First-principles data

ZrV3C4 (Pm-3m) by r2SCAN -> volume per atom 10.0 Å^3/atom
AgNi2AlO4 (I-42m), +2.4% biaxial strain in the (110) plane by r2SCAN+rVV10 -> magnetic moment per atom 0.50 μB per atom
Ta2MoN3 (R32), uniaxial strain ε = +1% along [0001] by r2SCAN -> cell length a 5.046 Å, unit cell dimension c 8.652 Å, calculated density 13.05 g cm⁻³, average nearest-neighbor distance 2.207 Å, minimum distance from N to its nearest neighbors 2.204 Å, longest N–X distance (X = first-shell neighbor) 2.224 Å
GaB4As2P2Sb (P1) by MS-B86bl (remark: doubtful) -> electron effective mass 0.30 m₀
CaIrAs (P-6m2) by PBEsol+SOC (remark: doubtful: it includes the strain energy of another functional's geometry) -> formation enthalpy -0.66 eV per atom
FeIr3 (P4/mmm), biaxially strained by +1.5% in the (001) plane by PBEsol -> magnetic moment per atom 0.00 μB per atom
RhCu3 (Pmmm), fixed AuCu3 cell by SCAN -> electron spin polarization in an energy window around EF -37.55 %, largest atomic spin magnetic moment 0.656 μ_B
NaAcSbH (P-6m2), uniaxial strain ε = +2% along [0001] by r2SCAN -> strain energy Es 2.398 meV atom⁻¹, uniaxial stress (+ tensile, − compressive) 1.599 GPa